Computed values

When gaseous CF3CFBr is calculated with ωB97M-V//ωB97X-D3(BJ) (remark: not checked against measurements), the adiabatic electron affinity (AEA) is 2.21 eV.
When the band of the O-H stretch of OH bonded to Hf and Si (one mode per cell) at the reacting site before the step Hf-O-H* + SiCl4 → Hf-O-SiCl3* + HCl (earlier: HfCl4 binds at O-H and loses Cl as HCl, then H2O replaces the grafted group's Cl with OH, releasing HCl (three times)) on low-cristobalite SiO2(101) (single-silanol coverage: 4.9 nm⁻²) (lateral cell size 1.6 nm²) is calculated with rev-vdW-DF2 (remark: such values missed their lab check in r2SCAN+rVV10), the harm. freq. is 3574 1/cm.
When a Zn atom (bonded to 4 O; 3.27 Å from the defect) at an O vacancy (charge +2; the missing O was bonded to 1 In and 2 Ga; nearest metals In at 2.5 Å, Ga at 2.6 Å, Ga at 2.8 Å, Zn at 3.3 Å and Zn at 3.3 Å) in amorphous InGaZnO4 of low density (4.75 g/cm³) is calculated with HSE06 on r2SCAN geometries (remark: such values missed their lab check; a learned potential made the glass), the QCC C_Q for Zn-67 is 25.4 MHz.
When the aqueous conversion of [Ru(C2H7NO)2(H2O)2]³⁺ (octahedral, doublet, ligand bound by 2 alcohol OH and 2 amine N, protonated at coordinated alcohol O ×2) to [Ru(C2H7NO)2(H2O)4]³⁺ (octahedral, doublet, ligand bound by 2 amine N, protonated at alcohol O ×2) (balanced by liquid water; ligand, in any protonation state: ethanolamine) is calculated with r2SCAN-D4/SMD//B3LYP-D4 with no outer waters (remark: not checked against measurements), the ΔG° at 25 °C is 38.3 kJ/mol.
When a pair made of interstitial H and interstitial H in ferroelectric orthorhombic HfO2 (charge +1, spin 1/2, about C1 symmetry, nucleus: Hf with 7 O at 2.13 to 2.21 Å and 1 H at 2.45 Å, 2.59 Å from the atom with the most spin) is calculated with hybrid DFT (HSE06) (remark: this charge is never the stable one; the electron may be partly the host's own), the site spin magnetisation (Voronoi-cell integration) is 0.202 electrons, the PAW-sphere s spin population of the atom is 0.002 electrons, the l = 1 component of the spin population in the atom's PAW sphere is 0.005 electrons and the integrated d spin density inside the atomic PAW sphere is 0.187 electrons.
When a single Ir atom adsorbed on Cu(100) at a biaxial strain of −1.5% is calculated with r2SCAN+rVV10, the energy change on exchange with a surface atom is -1.195 eV.
We ran r2SCAN + Landauer transport on Σ11 (113)[1-10] symmetric tilt grain boundary of CaF2-structured CoSi2 with substitutional Ru on Co sites (areal solute density 2.13 atoms/nm²) (remark: this method missed its lab check on pure metals' clean boundaries; may not be converged) and found that its Δγ_GB (specific resistance change from the clean GB) is -0.36 fΩ m², its areal resistance is 1.63 fΩ m², its mean electron reflection probability is 56.6 % and its area-normalised Landauer conductance, G/A is 0.3482 ×10¹⁵ S/m².
When Ni2Si (space group Pnma) (0.2 at.% Si-rich) is calculated with r2SCAN + transition-state theory with r2SCAN vibrations (remark: this method missed its lab check on diffusion in compounds; a lower path may exist), the activation energy for net-transport (non-tracer) diffusion of whole formula units along the a axis at 300 °C is 1.16 eV, the log10 of the mass-transport (not tracer) diffusion coefficient of whole formula units in cm²/s at 100 °C along the a axis is -23.5, the log10 of the mass-transport (not tracer) diffusion coefficient of whole formula units in cm²/s at 300 °C along the a axis is -17.3, the log10 of the mass-transport (not tracer) diffusion coefficient of whole formula units in cm²/s at 400 °C along the a axis is -15.8, the pre-exponential D_0 of the net-transport diffusivity of entire formula units in the a direction (not a tracer diffusivity) is 1e-07 cm²/s and the activation volume for net-transport (non-tracer) diffusion of whole formula units along the a axis is -0.51 atomic volumes.
When pyridine adsorbed on fluorinated rutile TiO2(110), with 5.2 terminal F and 5.2 bridging F per nm² (molecular adsorbate, areal density 0.87 nm⁻²) is calculated with r2SCAN+rVV10 (remark: the surface is metastable, as it has a lower form), the shortest bond from adsorbate N to surface Ti is 2.26 Å.
When perovskite SrTiO3:Ba (3 Ba_Sr per 4 f.u.) (lowest arrangement found, (110) film at +2% biaxial strain, space group Pm, pseudocubic axes a ≤ b) is calculated with DFT (LDA) (remark: not checked against measurements; for one orientation of the dopants; omits the quantum motion that keeps real SrTiO3 non-polar; includes local shifts around the defects), the polar displacement parallel to a averaged over titanium sites is 0.082 Å, the average polar displacement of Ti along b is 0.082 Å and the site-averaged Ti polar displacement δ_c is 0.129 Å.
We ran r2SCAN+rVV10 on an Ir atom (bonded to H and 9 C) of intact adsorbed (1,3-cyclohexadiene)(methylcyclopentadienyl)iridium on (2×2) phase of fcc-site O on Ir(111) at 1/4 ML coverage (areal coverage of 0.98 per square nanometer) and found that its r(Ir-H) is 1.90 Å, its shortest Ir–C bond is 2.11 Å, its largest bonded Ir–C distance is 2.31 Å and its z coordinate relative to the highest non-hydrogen atom of the slab without adsorbate is 2.9 Å.
We ran hybrid DFT (HSE06) on V_O with added N near the a-HfO2/a-InGaZn4O7 interface (at a depth of 6.7 Å in amorphous InGaZn4O7 from interface 1) (remark: one site in one model; a lower structure may be missing; includes a wider rearrangement of the stack; not checked against measurements) and found that its ΔE_pass relative to N2 molecules, E_F at mid-gap of a-InGaZn4O7 (negative = exothermic) is 3.46 eV and its passivation energy relative to NH3 less 3/2 H2, E_F at midgap of amorphous InGaZn4O7 (negative if exothermic) is 4.57 eV.
When a pair of neutral N and Rb atoms in vacuum (vs. E_cm, classical scattering on the repulsive part of V(r), lowest state found) is calculated with scalar-relativistic r2SCAN (remark: not checked against measurements), the momentum transfer cross-section σ_mt at a collision energy of 100 eV is 2.57 Å², the momentum transfer cross-section σ_mt at a collision energy of 300 eV is 1.52 Å², the momentum transfer cross-section σ_mt at a collision energy of 1000 eV is 0.703 Å² and the momentum transfer cross-section σ_mt at a collision energy of 3000 eV is 0.307 Å².
When the reaction HCN* → CH* + N* on N-terminated ε-TaN(10-11) is calculated with RPBE//rev-vdW-DF2 (remark: not checked against measurements), the reaction energy E_rxn, non-interacting separate adsorbates is -0.62 eV.
We ran rev-vdW-DF2 on MoOCl4 on B-precovered Mo(110) (23.2 B/nm²) (simulation cell of 1.12 nm² in the surface plane) (remark: an adsorbed state may be short-lived) and found that its sum of net atomic Bader charges over the adsorbate is -1.13 e, its work function shift upon adsorption is -0.14 eV and its harmonic ν_max of the adsorbate is 831 1/cm.
When BOC(CH3)(CHC(CH3)(O))_ad → acac_ad + B_ad on rhodium (111) (acac: acetylacetonate) is calculated with harmonic transition-state theory on r2SCAN+rVV10//rev-vdW-DF2 (remark: the same calculation in rev-vdW-DF2 missed its lab check on barriers; a much lower path may exist; the slab's lower magnetic state isn't used), the log10(k_1/s⁻¹), forward step, T = 200 °C is -3.5, the log10(k_1/s⁻¹), forward step, T = 300 °C is -0.7, the log10(k_1/s⁻¹), forward step, T = 400 °C is 1.3 and the log10 of the reverse rate constant in s⁻¹ at 300 °C, per site at unit coverages is 7.3.
We ran PBE0-D3(BJ)//ωB97X-D3(BJ) on gaseous Ir(acac) (name: (acetylacetonato)iridium) (remark: not checked against measurements; a ground state's spin is unsure) and found that its adiabatic electron affinity (AEA) is 0.67 eV.
We ran B2GP-PLYP-D3(BJ)//ωB97X-D3(BJ) on the gas-phase ion-pair formation e⁻ + RuCpMe → RuCp⁺ + CH3⁻ + e⁻ (remark: not checked against measurements) and found that its 0 K thermochemical threshold energy is 8.61 eV.
When an O atom (of a hydroxyl; neighbours Zn at 2.02 Å (which has 5 O), Zn at 2.19 Å (4 O), In at 2.21 Å (5 O); H at 0.978 Å; 0.98 Å from the defect) at interstitial H (charge +1; as a hydroxyl; nearest metals Zn at 2.3 Å, Ga at 2.5 Å, In at 2.7 Å, Zn at 2.8 Å and Ga at 3.0 Å) in a-In–Ga–Zn–O with cation ratio In:Ga:Zn = 1:2:1 is calculated with r2SCAN with half a core hole (remark: such values missed their lab check; a learned potential made the glass; includes a lasting rearrangement of the glass), the O K-edge absorption onset shift relative to the same atom without the defect is 1.98 eV and the O K-edge XANES centroid shift (same atom, with defect minus without) is 1.21 eV.
When the conversion of [Co(H2O)6]²⁺ to [Co(C3H10N2)(H2O)4]²⁺ in water with uptake of one C3H10N2 and loss of 2 H2O (ligand, in any protonation state: 1,3-diaminopropane) is calculated with r2SCAN-D4/SMD//B3LYP-D4 with no outer waters (remark: the same calculation in ωB97M-V/SMD missed its lab check; the method's mean absolute error on like measurements is 8.8 log units), the decadic logarithm of the complexation constant at 25 °C is 11.3.
When the reaction MoF6 → MoF5* + F* on Cu2O(100) with 5.6 bridging OH per nm² (a model of copper's native oxide) (1.43 nm² cell, gas at 10 Pa) is calculated with transition-state theory on HSE06-D3(BJ)//r2SCAN+rVV10 (remark: r2SCAN+rVV10 missed its lab check on sticking probabilities; a spin crossing wasn't calculated; a structure isn't fully relaxed; an electron probably moves on adsorption; its electronic state is in doubt; the adsorbed molecule is an ion; the product can fall back, so it assumes a further step that takes 1 s; with estimated vibrations), the log10 of net reaction events per site per second at 150 °C, disregarding competing reactions is -5.7, the log10 of net reaction events per site per second at 250 °C, disregarding competing reactions is -4.9, the log10 of net reaction events per site per second at 350 °C, disregarding competing reactions is -4.7 and the log10 of net reaction events per site per second at 450 °C, disregarding competing reactions is -5.5.
We ran HSE06 (partly with r2SCAN force constants) + T-matrix and Boltzmann transport on C on Al's site in wurtzite AlN (space group P63mc) (charge +1, no free-carrier scattering, 1e20 defects/cm³, averaged over directions) (remark: the same calculation in r2SCAN missed its lab check on dopants that give free carriers; the defect's scattering is probably a little low) and found that its thermal conductivity (lattice part, 200 K) is 428 W m-1 K-1, its thermal conductivity (lattice part, 400 K) is 169 W m-1 K-1 and its thermal conductivity (lattice part, 600 K) is 108 W m-1 K-1.
We ran HSE06 on r2SCAN geometries on InGaZnO4 (R3m) with W on 25% of the In sites (3.1×10²¹ cm⁻³) (crystal with Ga and Zn in separate layers, periodic array of neutral dopants, at the undoped r2SCAN lattice, no spin-orbit coupling) (remark: this method missed its lab check; dopant states pin the Fermi level, so the carrier count is an estimate) and found that its BM shift (undoped host, RBA, same electron density n) is 0.224 eV, its rigid-band conductivity effective mass of the pure host at the same free-electron density is 0.274 m_0 and its unscreened ħω_p (undoped host, rigid bands, same electron concentration) is 0.555 eV.
When gaseous Ir(O2CH)2 (name: bis(formato)iridium) is calculated with binary-encounter-Bethe (BEB) theory on Hartree-Fock orbitals with an ωB97M-V threshold (remark: not checked against measurements; Hartree-Fock's electronic state may differ from DFT's), the total cross section for ionization by electron impact at 70 eV is 13.4 Å², the total cross section for ionization by electron impact at 100 eV is 13.8 Å², the total cross section for ionization by electron impact at 200 eV is 11.9 Å², the total cross section for ionization by electron impact at 500 eV is 7.44 Å² and the total cross section for ionization by electron impact at 1000 eV is 4.63 Å².